First-principles data

Cr3Si-type Nb3Si, point defect Mg(Si), substituted fraction x = 1/8; DFT-HSE06; D(E) averaged from about 0.4 eV below to about 0.4 eV above EF: 0.855 states/eV per atom